Computed values

At the PBEsol + non-self-consistent spin-orbit coupling on rescaled r2SCAN geometries level, a free-standing (110) nanofilm (thickness 0.42 nm) of OsAl [Pm-3m] (2 atomic layers thick, [1-10] transport direction, T = 300 K) (remark: not checked against measurements) shows a ballistic conductance per width of 4.82 G₀/nm, a ballistic conductance per cross-sectional area of 0.882 ×10¹⁵ S/m², a ratio to the bulk's ballistic conductance per area of 0.705 and a ratio to the bulk's conductivity (at the same constant relaxation time) of 0.341.

According to PBEsol on rescaled r2SCAN geometries, a free-standing (0001) nanofilm (thickness 1.3 nm) of TaN [P-6m2] (9 atomic layers thick, Ta-terminated top and bottom, top side covered with 6.7 ordered F adatoms per nm², current in the [11-20] direction at 300 K) (remark: not checked against measurements; a slightly lower magnetic state may exist) has a ballistic conductance per width (Fermi level shifted by -0.2 eV) of 6.59 G₀/nm, a ballistic conductance per width (Fermi level shifted by -0.1 eV) of 6.00 G₀/nm, a ballistic conductance per width (Fermi level shifted by +0.1 eV) of 4.71 G₀/nm and a ballistic conductance per width (Fermi level shifted by +0.2 eV) of 3.99 G₀/nm.